AlCo3O6 [R-3]; DFT-r2SCAN; net magnetic moment 0.00 μB per atom
Sc6SeS5 [P-3m1]; DFT-r2SCAN; net magnetic moment 0.00 μB per atom